With PBEsol + harmonic transition-state theory on rescaled r2SCAN geometries and vibrations, we obtain for N migration by the interstitial mechanism in IrAl in Pm-3m (remark: not checked against measurements; the real crystal is probably full of vacancies, unlike this ideal one; most of the impurity would be trapped at vacancies, so a measured diffusivity would be lower) a log₁₀ D (D in m²/s) at 100 °C of -14.6, a log₁₀ D (D in m²/s) at 400 °C of -11.1, a log₁₀ D (D in m²/s) at 800 °C of -9.5, an apparent activation energy of the diffusion coefficient at 400 °C of 0.58 eV and a log10 of the diffusion pre-exponential factor D_0 (m²/s) at 400 °C of -6.8.
With PBE0-D3(BJ), we obtain for the gas-phase reaction La(dmp)3 → La(dmp)2 + dmp (dmp: 3-dimethylaminopropyl) a r(La-C), leaving ligand, reactant geometry of 2.576 Å, a r(La-N), leaving ligand, reactant geometry of 2.864 Å, a total Mayer-Wiberg bond order to the leaving ligand of 0.90, a Q_Bader(L), L = leaving ligand, reactant geometry of -0.67 e and an unrelaxed electronic dissociation energy of 369 kJ mol⁻¹.
With RPBE on rescaled r2SCAN geometries, we obtain for interstitial H in Mo3Al in Pm-3n (under 1 bar of H2, if no compound forms) (remark: not checked against measurements) a common logarithm of the equilibrium H-to-host atom ratio in solid solution at 100 °C of -11.6, a common logarithm of the equilibrium H-to-host atom ratio in solid solution at 400 °C of -7.8 and a common logarithm of the equilibrium H-to-host atom ratio in solid solution at 800 °C of -6.0.
With r²SCAN, we obtain for a Zn atom (bonded to 4 O; 3.62 Å from the defect) at interstitial H (charge -1; as a hydroxyl; nearest metals Zn at 2.5 Å, Zn at 2.5 Å, Zn at 2.7 Å, Zn at 3.2 Å and Zn at 3.6 Å) in amorphous InGaZnO₄ with a low mass density of 5.53 g cm⁻³ (remark: not checked against measurements; a learned potential made the glass; it may ionize in a larger cell; metals trap two of the electrons, and in HSE06 such forms are almost never as stable as charge +1; includes a lasting rearrangement of the glass; without the cell's charged background, about 0.2 eV higher per unit of positive charge; with the core hole its sign may differ) a Zn 1s binding energy shift without final-state effects, relative to the Zn average in the defect-free film of 0.32 eV and an initial-state chemical shift of the Zn 1s XPS binding energy from the same atom's defect-free value of 0.06 eV.
With r2SCAN+rVV10, we obtain for Cu adatom on Cu(111), ε_biax = +3% a closest Cu separation at the energetically most favourable adsorption site of 2.35 Å, a height h at the preferred adsorption site, above the top atom of the clean surface of 1.77 Å, a Bader charge at the preferred adsorption site of 0.01 e, an abs(m_s) of the adatom from Hirshfeld partitioning, lowest-energy adsorption site of 0.00 Bohr magnetons and a hcp versus fcc hollow energy difference, hcp minus fcc of 0.015 eV.
Calculations on a free-standing (110) film of 8 cation layers cut from polar orthorhombic (Pca21) HfO2 (polar axis c, with 5 H2O taken up on each face per 36 Å² cell) with one-shot HSE06 on r2SCAN+rVV10 orbitals and geometries (remark: not checked against measurements; some molecules are loosely bound and turn easily; sensitive to the arrangement of H; the k-mesh can miss a band edge) yield a χ (from bulk CBM, face with higher E_vac) of 0.40 eV and a χ (bulk CBM, lower-E_vac side) of 0.21 eV.
Calculations on the gas-phase reaction CoCp(CO) + SiH3OH → CoH(OSiH3)Cp(CO) (second reactant: a molecular model of a lone silanol, in its smallest model; surface modeled: silica) with ωB97M-V//ωB97X-D3(BJ) (remark: not checked against measurements) yield a ΔH_rxn at 298 K of 26.1 kJ mol⁻¹, a Gibbs free energy of reaction at 100 °C and 1 bar of 96.9 kJ mol⁻¹, a Gibbs free energy of reaction at 200 °C and 1 bar of 116.5 kJ mol⁻¹, a Gibbs free energy of reaction at 300 °C and 1 bar of 136.0 kJ mol⁻¹ and a Gibbs free energy of reaction at 400 °C and 1 bar of 155.4 kJ mol⁻¹.
With PBE0-D3(BJ), we obtain for the gas-phase reaction Al(CH3CH(CH2)CH3)2(MeCp) → Al(CH3CH(CH2)CH3)2 + MeCp (remark: not checked against measurements) an enthalpy of reaction at 298 K of 322.4 kJ mol⁻¹ and a ΔS at 298 K and 1 bar of 201 J/(mol K).
With RPBE//rev-vdW-DF2, we obtain for CCHCHCHCHC* → CCHCHCCHC* + H* on Ru(101̄1) (remark: not checked against measurements) a ΔE_rxn (species adsorbed separately) of -0.46 eV.
With r2SCAN on HSE06 geometries, we obtain for N at an interstitial site in wurtzite ZnO (charge +1, spin 1, about Cs symmetry, nucleus: Zn with 4 O at 1.92 to 2.13 Å, 2.85 Å from the atom with the most spin) a ⁶⁷Zn quadrupolar coupling constant C_Q of 41.7 MHz and a net spin within the atom's Voronoi cell of 0.017 electrons.
With r²SCAN, we obtain for a Zn atom (bonded to 3 O; 3.44 Å from the defect) at interstitial H (charge -1; as H on metal; nearest metals In at 1.8 Å, In at 2.1 Å, Ga at 3.3 Å, Zn at 3.4 Å and In at 3.6 Å) in amorphous indium gallium zinc oxide with an atomic ratio of In:Ga:Zn = 2:2:1 (remark: such values missed their lab check; a learned potential made the glass; usually not the lowest form at this charge) a C_Q(⁶⁷Zn) of 38.3 MHz and an electric-field-gradient (EFG) asymmetry η of 0.74.
Calculations on a Cl atom (bonded to Si of the surface) of reacted Cl2 (split into CH3Cl (with CH3 from the slab, with no bond to the surface) and Cl (on Si)) on CH₃-functionalized α-cristobalite SiO₂(101) with 4.9 Si–CH₃ sites/nm² (θ = 0.61 nm⁻²) with r2SCAN on r2SCAN+rVV10 geometries (remark: other products may be lower) yield a ground-state Bader charge of Cl of -0.77 e, a final-state Bader charge of Cl, including the core-hole charge of 0.03 e and a Bader electrons gained by the adsorbate upon core-hole creation (overestimates the charge transfer) of 0.15.
With rev-vdW-DF2, we obtain for gaseous C16H48SSi8 (SMILES C[Si](C)(C)[Si]1([Si](C)(C)C)S[Si]([Si](C)(C)C)([Si](C)(C)C)[Si](C)(C)[Si]1(C)C) (from the crystal with space group P2/c, 2 formula units per primitive cell) a dipole moment magnitude of 1.73 D, a mean Si-S bond length of 2.198 Å, a mean Si-C bond length of 1.892 Å and a mean Si-Si bond length of 2.360 Å.
Calculations on D022 NbPd₃ with r2SCAN+SOC (remark: not checked against measurements) yield a (ħω_p,a)² of 23.8 eV² and a squared Drude plasma frequency (ħω_p)² along c of 13.0 eV².
Calculations on the reaction SiH2I2* → SiHI2* + H* on Si-terminated ZrSi2(021) (axes c < a < b) with r2SCAN+rVV10//rev-vdW-DF2 (remark: the same calculation in rev-vdW-DF2 missed its lab check; no saddle, as the path falls straight to the products; further bonds break past the saddle) yield an E_max(proposed path) − E(adsorbed reactant) of 0.07 eV and an E_max(proposed path) − E(gas-phase reactant) of -0.58 eV.
Calculations on the decomposition of adsorbed Nb(N(CH₃)₂) to an adsorbed Nb atom and adsorbed N(CH₃)₂ on the Si-terminated (101̄2) surface of NbSi₂ with harmonic transition-state theory on rev-vdW-DF2 (remark: this method missed its lab check on barriers) yield a log₁₀ of the forward rate constant k_f (s⁻¹) at 200 °C of 0.4, a log₁₀ of the forward rate constant k_f (s⁻¹) at 300 °C of 2.4 and a log₁₀ of the forward rate constant k_f (s⁻¹) at 400 °C of 3.8.
With HISS, we obtain for a stack of amorphous SiO2 on rutile SnO2(101) (at interface 2) (remark: one small model of the interface; the same calculation in HSE06 missed its lab check) a valence band offset (VBM of rutile SnO2 less that of amorphous SiO2) of 0.31 eV and a conduction band offset (CBM of amorphous SiO2 less that of rutile SnO2) of 4.19 eV.
With DD-r2SCAN, we obtain for W on the Ga site in wurtzite GaN in P6₃mc (most stable configuration of each charge state) (remark: not checked against measurements) a min eig(P_ij), elastic dipole tensor, q = +3, E_F − E_VBM = 0 (positive for expansion) of 3.2 eV, an intermediate principal value of the elastic dipole tensor (positive = expansive) for charge state +3, Fermi level at the VBM of 14.7 eV and a largest elastic dipole eigenvalue at charge +3, Fermi energy at the valence-band maximum (positive if the lattice expands) of 14.7 eV.
With r2SCAN-D4//ωB97X-D3(BJ), we obtain for the gas-phase protolysis Ru(C2H5)Cp(CO)2 + H2O2 → Ru(OOH)Cp(CO)2 + C2H6 (remark: the same calculation in ωB97M-V missed its lab check on activation energies) a 298 K activation enthalpy for the singlet channel measured from the separated-reactant asymptote of 161.8 kJ mol⁻¹.
Calculations on Au at an interstitial site in h-BN in P6₃/mmc (at the chemical-potential limit giving the lowest formation energy, Δμ(Au) = 0 eV (elemental reference)) with r2SCAN+rVV10 with HSE06 band edges (remark: a lower state may be missing; not checked against measurements) yield a formation energy at the VBM for charge state +1 of 1.94 eV, a formation energy at the VBM for charge state 0 of 5.11 eV, a formation energy at the VBM for charge state -1 of 8.59 eV, a formation energy at the VBM for charge state -2 of 14.48 eV and a formation energy ΔE_f with the Fermi level at the center of the bandgap of 4.70 eV.
With HSE06, we obtain for Rh on the Zr site in monoclinic ZrO₂ in P2₁/c (most stable configuration of each charge state) (remark: the supercell may bias an open shell's anisotropy; not checked against measurements) a lowest eigenvalue of the elastic dipole tensor in charge state 0 (positive for lattice expansion) of -11.9 eV, an intermediate eigenvalue of the elastic dipole tensor in charge state 0 (positive for lattice expansion) of -2.5 eV and a maximum eigenvalue of the elastic dipole tensor P_ij for q = 0 (positive = expansive) of 2.6 eV.
Calculations on initially bare AlN(101̄0) with 1.1 N per nm² removed and 3 Br put in place of each (simulation cell with a 0.93 nm² cross-section parallel to the surface) with r2SCAN+rVV10 (remark: from a provisional projection) yield an average Al-N back-bond ICOHP before surface modification (bonds that stay intact, surface Al that receives 1 added Br) of -5.94 eV and a mean ICOHP of remaining aluminum–nitrogen back bonds after the modification at surface Al attached to 1 added Br of -5.74 eV.
Calculations on C2H2 adsorbed on Si-terminated TaSi2(10-12) with optB88-vdW//rev-vdW-DF2 (remark: the same calculation in rev-vdW-DF2 missed its lab check) yield an adsorption energy E_ads (negative = bound) of -2.57 eV and a formation energy w.r.t. CH₄(g) + H₂(g) of 1.86 eV.
Calculations on a Ca substitutional in cubic diamond (C) with r2SCAN with HSE06 band edges (remark: an unsure finite-size correction; the host's gap may be too narrow) yield a double donor level (2+/+) above E_v of 0.99 eV and a double donor level (2+/+) below E_c of 4.31 eV.